Simulation summary

Crystal & Space group & System & Method & RPBE adsorption energy of F [eV] \\
\hline
LaPb6Bi & Fm-3m & (111) surface, slab: large & RPBE & -1.74 \\
FeTiN2 & R3m, no. 160 & (01-12) face, slab: large & RPBE & -0.82 \\
Co7NiSi16 & Fm-3m, no. 225 & (111) face, slab: large & RPBE & -0.91 \\
Zr13Nb6C18O2 & R-3m & (0001) surface, slab: large & RPBE & 1.10 \\